Calculated properties

Task: estimate the r²SCAN+rVV10 result for the reaction HfCp(OMe)3 → Hf(C5H5)(OMe)2* + OMe* (HfCp(OMe)3 = (cyclopentadienyl)trimethoxohafnium) on clean (0001) surface of ruthenium (A = 1.01 nm² per cell).
Answer: QTAIM charge of the reacting Ru atom at the transition state 0.25 e, QTAIM charge of the reacting Hf atom at the transition state 2.19 e and QTAIM charge of the reacting O atom at the transition state -1.09 e